Simulation summary

| Compound | Symmetry | Case | experimental value | Method | Remark | Result |
|---|---|---|---|---|---|---|
| trigonal Sn2SiGe3 | P3m1, no. 156 | - | - | LDA | doubtful | DOS near EF (about ±0.2 eV) 0.039 states/eV per atom |
| orthorhombic La2WMoN6 | Pmm2, no. 25 | +1.2% uniaxial strain along [010] | - | PBE | - | DOS near EF (about ±0.2 eV) 0.084 states/eV per atom; elastic strain energy 1.002 meV per atom; σ (uniaxial, tension positive) 1.867 GPa |
| PtPdSi2 | Pmn21 | at 6 GPa | - | PBE | - | DOS near EF (about ±0.2 eV) 0.234 states/eV per atom |
| tetragonal InNaO | P4/mmm, no. 123 | - | - | PBEsol | - | DOS near EF (about ±0.2 eV) 0.222 states/eV per atom; mean Fermi velocity ⟨vF⟩ 5.250 10⁵ m/s |
| Zr2W | Cmmm | - | - | WC | - | DOS near EF (about ±0.2 eV) 1.325 states/eV per atom |
| hexagonal AuAg2Sn | P-6m2, no. 187 | - | - | r2SCAN | - | DOS near EF (about ±0.2 eV) 0.401 states/eV per atom; mean Fermi velocity ⟨vF⟩ 10.20 10⁵ m/s |
| Fe5Co4Pd | P4/mmm | +1% biaxial strain in the (001) plane | - | r2SCAN | - | DOS near EF (about ±0.2 eV) 0.328 states/eV per atom; spin polarization around the Fermi energy -25.75 %; largest atomic spin magnetic moment 3.291 Bohr magnetons |
| CaF2-type nickel disilicide | - | -2% uniaxial strain along [110] | - | r2SCAN | - | DOS near EF (about ±0.2 eV) 0.271 states/eV per atom; mean Fermi velocity ⟨vF⟩ 6.596 10⁵ m/s |
| white tin (tin) | - | - | shear modulus = 20.6 GPa (β (tetragonal)), Young's modulus = 55 GPa (298 K), C11 = 73.5 GPa (tetragonal, single crystal, 293 K), C12 = 58.5 GPa (β (white tin), tetragonal, single crystal, 301 K, adiabatic) | LDA | - | DOS near EF (about ±0.2 eV) 0.445 states/eV per atom; mean Fermi velocity ⟨vF⟩ 13.27 10⁵ m/s; isotropic shear modulus μ (Hill approximation) 24.42 GPa; modulus of elasticity (Hill average) 64.26 GPa; elastic stiffness constant C11 84.18 GPa; elastic stiffness constant C12 56.22 GPa |
| hexagonal Mn3Ge | P63/mmc, no. 194 | - | - | AM05 | doubtful | DOS near EF (about ±0.2 eV) 1.207 states/eV per atom; spin polarization around the Fermi energy 48.36 % |
| tetragonal Sr2TiMnO6 | P4/mmm, no. 123 | - | - | PBE+U | not the ground state; doubtful | DOS near EF (about ±0.2 eV) 0.103 states/eV per atom; spin polarization around the Fermi energy -1.31 % |
| rhombohedral Co2CuAl2 | R-3m, no. 166 | - | - | PBEsol | - | DOS near EF (about ±0.2 eV) 1.126 states/eV per atom; spin polarization around the Fermi energy -53.04 %; largest atomic spin magnetic moment 1.098 Bohr magnetons |
| tetragonal VTiTaC3 | I4mm, no. 107 | +1.6% biaxial strain in the (001) plane, other dimensions held | - | PBEsol | - | DOS near EF (about ±0.2 eV) 0.449 states/eV per atom; elastic strain energy 11.97 meV per atom; avg. in-plane stress (+ = tension) 11.59 GPa |
| orthorhombic Fe2Co3Ni3 | Pmmm, no. 47 | - | - | PBE | - | DOS near EF (about ±0.2 eV) 0.816 states/eV per atom; spin polarization around the Fermi energy -57.24 %; largest atomic spin magnetic moment 2.675 Bohr magnetons |
| monoclinic PdNi3Ge4 | Pm, no. 6 | -2.4% biaxial strain in the (010) plane | - | optB86b-vdW | - | DOS near EF (about ±0.2 eV) 0.288 states/eV per atom |
| tetragonal diplatinum silicide (Pt2Si) | I4/mmm, no. 139 | +3.6% biaxial strain in the (110) plane | - | LDA+SOC | - | DOS near EF (about ±0.2 eV) 0.276 states/eV per atom; mean Fermi velocity ⟨vF⟩ 9.357 10⁵ m/s |
| tetragonal Nb2Ru3Co3 | P-4m2, no. 115 | - | - | r2SCAN | - | DOS near EF (about ±0.2 eV) 1.006 states/eV per atom |
| GeHg2SnO5 | P3m1 | - | - | MS2 | - | DOS near EF (about ±0.2 eV) 0.149 states/eV per atom |
| orthorhombic palladium monogermanide | - | -1% biaxial strain in the (010) plane | - | PBE | - | DOS near EF (about ±0.2 eV) 0.278 states/eV per atom |
| tetragonal Ca2Pb3Sn3 | P-4m2, no. 115 | - | - | PBEsol | - | DOS near EF (about ±0.2 eV) 0.370 states/eV per atom |
| hexagonal dinickel silicide | - | at 10 GPa | - | r2SCAN | - | DOS near EF (about ±0.2 eV) 0.521 states/eV per atom |
| trigonal WCoCu | P3112, no. 151 | on the lattice of WCoAl | - | PBE | - | DOS near EF (about ±0.2 eV) 0.967 states/eV per atom |
| monoclinic Ni4GeSi3 | Pm, no. 6 | +2% uniaxial strain along [010] | - | PBEsol | - | DOS near EF (about ±0.2 eV) 0.259 states/eV per atom; elastic strain energy 1.978 meV per atom; σ (uniaxial, tension positive) 2.717 GPa |
| hexagonal GaTa | P63/mmc, no. 194 | - | - | PBEsol | doubtful | DOS near EF (about ±0.2 eV) 0.249 states/eV per atom |
| tetragonal Cd4S2SeTe | P4mm, no. 99 | - | - | optB88-vdW | - | DOS near EF (about ±0.2 eV) 0.126 states/eV per atom; isotropic shear modulus μ (Hill approximation) 18.04 GPa; modulus of elasticity (Hill average) 47.61 GPa; VRH Poisson's ratio 0.320 |
| CrB-type yttrium monosilicide | - | +2.4% biaxial strain in the (100) plane | - | LDA | - | DOS near EF (about ±0.2 eV) 0.604 states/eV per atom; mean Fermi velocity ⟨vF⟩ 3.968 10⁵ m/s |
| tetragonal Nb2MnB2 | P4/mbm, no. 127 | no spin | - | LDA | - | DOS near EF (about ±0.2 eV) 0.643 states/eV per atom |
| cubic La3InB | Pm-3m, no. 221 | on the lattice of La3InC | - | PBE | - | DOS near EF (about ±0.2 eV) 0.961 states/eV per atom; isotropic shear modulus μ (Hill approximation) 24.98 GPa; modulus of elasticity (Hill average) 64.87 GPa; elastic stiffness constant C11 86.29 GPa; elastic stiffness constant C12 37.26 GPa; elastic stiffness constant C44 25.30 GPa |
| AuCu3-type ScIn3 | Pm-3m | - | - | PBEsol | - | DOS near EF (about ±0.2 eV) 0.516 states/eV per atom; isotropic shear modulus μ (Hill approximation) 26.98 GPa; modulus of elasticity (Hill average) 71.17 GPa; elastic stiffness constant C11 103.1 GPa; elastic stiffness constant C12 46.82 GPa; elastic stiffness constant C44 26.24 GPa |
| hexagonal NbMoN2 | P-6m2, no. 187 | - | - | PBEsol | - | DOS near EF (about ±0.2 eV) 0.390 states/eV per atom |
| tetragonal Ta2NbC3 | I4/mmm, no. 139 | +3% shear strain between [100] and [001] | - | LDA | - | DOS near EF (about ±0.2 eV) 0.289 states/eV per atom |
| rhombohedral W4Mo | R-3m, no. 166 | - | - | AM05 | - | DOS near EF (about ±0.2 eV) 0.486 states/eV per atom |